As1 Bi3 Pd4 Zr3 (space group I222, no. 23) by PBEsol → effective mass of electrons 0.24 m_e
Cl2 I1 Na1 (space group C2/c, no. 15) by LDA (remark: doubtful) → effective mass of electrons 0.81 m_e
Ge1 Hg1 P4 Sn1 Zn1 (space group I-4, no. 82) by SG4 → effective mass of electrons 0.05 m_e
Hg1 K1 Li1 Te2 (space group I-4m2, no. 119) by LDA → effective mass of electrons 0.07 m_e
Cl2 Cs1 In1 (space group R-3m, no. 166) by mBEEF → effective mass of electrons 0.58 m_e
LiCdGaTe3 (space group Cm) by LDA (remark: doubtful) → effective mass of electrons 0.12 m_e
Li1 N1 Te1 Th1 (space group R-3m, no. 166) by PBEsol → effective mass of electrons 0.46 m_e
ZrGeO4 (space group I41/amd) by r2SCAN → effective mass of electrons 0.63 m_e